Computed values

| Compound | Space group | System | Functional | Remark | Maximum first-shell Hf–neighbour separation r_max [angstrom] |
|---|---|---|---|---|---|
| HfO2 | Pca21 | +3.6% shear strain between [100] and [010] | r2SCAN | doubtful: two programs disagree under PBEsol | 2.271 |